| crystal | space group | system | method | remark | result |
|---|---|---|---|---|---|
| ZrC (zirconium carbide) | No. 225 | Na diffusion by exchange with a vacancy, on Zr's site, paired with a vacancy of Zr | optB86b-vdW on r2SCAN geometries | the same calculation in r2SCAN missed its lab check | activation energy for diffusion with a frozen-in vacancy concentration 2.67 eV |
| step SiH<sub>3</sub>N(CH<sub>3</sub>)<sub>2</sub>* → SiH<sub>2</sub>N(CH<sub>3</sub>)<sub>2</sub>* + H* on Cp-precovered CoSi(100) (Co/Si termination, 1.9 Cp nm⁻²) | - | 1.56 nm² cell | r2SCAN+rVV10//rev-vdW-DF2 | the same calculation in rev-vdW-DF2 missed its lab check on clean surfaces' barriers; the slab's lower magnetic state isn't used; the clean surface's cell may differ in width | E<sub>TS</sub>(covered) − E<sub>TS</sub>(clean), both relative to the gas phase 0.15 eV |
| bare Co(0001) surface | - | F atom (bonded to W, and to Co of the surface; F-W 1.94 Å, F-surface Co 2.14 Å; one of 2 alike) of intact adsorbed WF6, coverage 1.19 per nm² | PBEsol ΔSCF on r2SCAN+rVV10 geometries | its lab check passed, but had no case like this; partly dissociated, with a bond stretched by over 18% | F 1s core-level binding energy (CLBE, Fermi-level reference, aligned to one measured peak) 684.40 eV |
| La<sub>2</sub>O<sub>3</sub> in the amorphous state | - | reaction La-O + HCl → La-Cl + H-O of one molecule with one La-O bond, at one 2.78 Å bond picked for a low transition state and for a low product, with the attacked La bonded to 7 O, and the leaving O to 4 La at angles of 83°, 103° and 163° to the bond, in the product | r2SCAN+rVV10 | a learned potential made the glass; other bonds change too; the molecule falls apart with no barrier | attacked-La Bader charge 2.09 e; net Bader charge on the departing O -1.35 e; net Bader charge on the reacting molecule's Cl -0.78 e; AIM charge on the hydrogen atom being transferred 0.58 e |
| short-circuited W(110)/Hf<sub>0.5</sub>Zr<sub>0.5</sub>O<sub>2</sub>(001)/W(110) capacitor with a polar Pca2_1 film | - | 8 cation planes thick, ordered alloy, bcc W strained to fit the film, abrupt single-domain model, polarization counted from cubic fluorite, with Mo in place of the metal of the electrode's first plane at its top interface, polarized away from the top interface | LDA on r2SCAN+rVV10 geometries | not checked against measurements | top-interface electron Schottky barrier shift with respect to the unmodified interface 0.06 eV |
| pristine RuAl(110) | - | Ru atom (bonded to 7 C, and to 2 Al and Ru of the surface) of intact adsorbed (2,4-dimethylpentadienyl)(ethylcyclopentadienyl)ruthenium, coverage 1.00 per nm² | RPBE ΔSCF on r2SCAN+rVV10 geometries | not checked against measurements; partly dissociated, with a bond stretched by over 18%; less sure for a transition metal in a compound | core-level Ru 3d5/2 binding-energy shift (relative to Ru bonded to 10 C in gaseous Ru(EtCp)(dmpd), after adding the adsorbate-free surface's work function) -1.08 eV |
| monoclinic (P21/c) Hf0.5Zr0.5O2 with Mg on 6.25% of the cation sites and compensating vacancies on 3.12% of the O sites | - | clamped to the polar phase's (111) plane at 0% biaxial strain, in its own lowest orientation, one quasi-random Hf15Zr15Mg2O62 cell | r2SCAN meta-GGA | not checked against measurements; the monoclinic phase is strongly distorted | energy above the polar Pca2_1 film 22.4 meV per formula unit |
| rutile tin dioxide | - | missing O atom (v<sub>O</sub>), net spin 1 μB at charge +1 and 0 μB at charge 0 | r2SCAN meta-GGA | such barriers missed their lab check, and real ones can be far lower | classical electron capture barrier at charge +1 from the configuration coordinate diagram 0.07 eV; classical activation energy for hole capture at charge 0, from the CC diagram 0.12 eV |
| HfZrO4 | Pc | W on Hf's site next to interstitial O, polar orthorhombic phase, Hf and Zr in alternate (001) planes, charge -1, spin 1/2, about C1 symmetry, nucleus: O with 1 W at 1.99 Å, 1 Hf at 2.11 Å and 1 Zr at 2.16 Å, part of the defect, 1.99 Å from the atom with the most spin | HSE06 hybrid DFT | - | p-projected spin magnetization within the atom's PAW sphere 0.027 electrons |
| hydroxylated cubic bixbyite Y<sub>2</sub>O<sub>3</sub>(111) (3.1 bridging OH/nm²) | - | surface Y atom (bonded to 5 O, and to Cl of the adsorbate; 1.2 Å below the adsorbate-free surface's top heavy atom) beside reacted MoO2Cl2 (split into ClMoO2 (on O and Y) and Cl (on Y)), coverage 0.52 per nm² | PBEsol ΔSCF on r2SCAN+rVV10 geometries | its lab check passed, but had no case like this; its calibration, in a metal, may not carry over; other products may be lower; less sure for a transition metal in a compound | Y 3d5/2 core-level binding energy (CLBE, from the surface's pre-adsorption vacuum level, aligned to one measured peak) 159.96 eV |
| surface reaction N<sub>2</sub>H<sub>4</sub>(ads) → 2 NH<sub>2</sub>(ads) on Rh(111) with CO preadsorbed at a coverage of 9.9 nm⁻² | - | 1.01 nm² cell | rev-vdW-DF2 | - | d<sub>TS</sub>(N–N) of the breaking bond 2.44 Å; magnitude of the TS imaginary frequency with the slab atoms held fixed 252 cm⁻¹; net Bader charge of the adsorbate at the transition state -0.09 e; E<sub>ZPE</sub>(TS) − E<sub>ZPE</sub>(IS) -0.18 eV |
| adsorbate-free cubic-phase TaN(100) with structural distortion | - | C atom (bonded to 2 H, C and Al, and to Ta of the surface; one of 2 alike) of intact adsorbed AlEt3, coverage 0.65 per nm² | r2SCAN on r2SCAN+rVV10 geometries | the thin slab distorts; the surface is metastable, as it has a lower form | initial-state Bader charge of C (no core hole) -0.73 e; final-state partial charge on C from Bader analysis, including the charge of the core hole -1.33 e; adsorbate's uptake of Bader electrons in response to core ionisation (overstates the charge transfer) 0.38 |
| rutile TiO2 with 1 Zn for Ti and 1 interstitial Zn in 8 formula units | - | lowest arrangement found, stress-free, space group P1, the ideal rutile cell's axes a ≤ b, single domain at 0 K and fixed strain | DFT (PBEsol) | the same calculation in r2SCAN+rVV10 missed its lab check; functionals give different forms of the rutile cell; functionals disagree on whether it's polar; the cell is polar, so this may be a frozen ferroelectric's response; undoped rutile TiO2 comes out much too soft | differential permittivity along c averaged over fields from −1 to +1 MV/cm 49.7; field-induced polarization at 1 MV/cm along c (stiffer field polarity) 4.26 μC/cm²; U<sub>stored</sub> (1 MV/cm, E ∥ c, stiffer polarity) 2.12 J/cm³; field-induced polarization at 1 MV/cm along c (softer field polarity) 4.37 μC/cm²; stored energy density at 1 MV/cm along c (softer field polarity) 2.18 J/cm³ |
| reaction cyclo[CH2CH2CHCHCH]* → CpH* + H* on Al/Cu-terminated θ-CuAl2(101) | - | - | harmonic transition-state theory on optB88-vdW//rev-vdW-DF2 | the same calculation in rev-vdW-DF2 missed its lab check on barriers | 200 °C forward rate constant, log10(k/s⁻¹) 5.8; 300 °C forward rate constant, log10(k/s⁻¹) 7.1; 400 °C forward rate constant, log10(k/s⁻¹) 8.1; 300 °C reverse rate constant per site at unit coverages, log10(k/s⁻¹) 10.1 |
| β-silicon nitride | No. 176 | O–B complex (O<sub>N</sub>–B<sub>Si</sub>), on the N site with 3 Si neighbours at a mean 1.73 Å, net spin 0 μB at charge 0 and 1 μB at charge -1 | HISS + one-dimensional multiphonon theory with HSE06 coupling | one charge is never the lowest (negative U); such values missed their lab check badly, and real capture can be far faster | direct nonradiative multiphonon electron capture cross section at T = 300 K, initial charge state 0 5.2e-16 cm² |
| amorphous Ga-Zn oxide (Ga:Zn = 1:2) | - | O atom (bonded to 1 Ga and 2 Zn; 3.41 Å from the defect) at an O vacancy (charge +2; the missing O was bonded to 1 Ga and 3 Zn; nearest metals Ga at 2.1 Å, Zn at 2.3 Å, Zn at 2.4 Å, Zn at 2.5 Å and Zn at 3.2 Å) | LAK on r2SCAN geometries | such values missed their lab check; a learned potential made the glass | C_Q(¹⁷O) 4.49 MHz |